Sb4Se3Te3 (Cm); r2SCAN+D3(BJ); calculated min. direct gap 0.245 eV
Cd1 Mo1 O6 Te1 (P-42_1m), 2D form, thickness of 2 layers; PBE+D3(BJ); calculated min. direct gap 3.168 eV [experimental value: bulk Cd1 Mo1 O6 Te1 (tetragonal, P-421m): band gap = 3.59 eV]